According to HSE06, VNbO4 (Pmma) has a calculated HOMO-LUMO gap of 1.290 eV and a maximum local spin moment of 1.773 μ_B.
According to r2SCAN, Bi substituting for Sb in Sc4SbTe3 (Cmmm) (1 in 4) has an a of 8.351 angstrom, a cell parameter along the b axis of 11.79 angstrom, a c of 4.168 angstrom, a doped-site bond distance d<sub>avg</sub>, averaged over the 6 nearest neighbours of 2.951 angstrom and a relative variation of the volume per atom of 0.394 %.
According to HSE06, a (100) slab of Hf<sub>2</sub>PdSi<sub>2</sub> (No. 71) (film thickness 5.7 Å) has a work function of 3.98 eV.
According to PET-OMat-S (machine-learned potential), BaAuZnGa<sub>2</sub> (No. 119) has a formation energy of -0.44 eV per atom.